At the ωB97M-V/SMD//B3LYP-D4 level, the second activated complex formed as HF acts with H$_3$O⁺ to break the Al–O bond of AlF$_2$(H$_2$O)-OAl(OH)$_2$(H$_2$O) (a cluster mimicking Al$_2$O$_3$) in aqueous solution (3 further explicit waters, etchant at 1 mol/L, its parts already together, a path on which the metal first binds the new group; at this point: Al-O breaks) shows a Al-O Wiberg bond order (bond to the leaving group) of 0.08.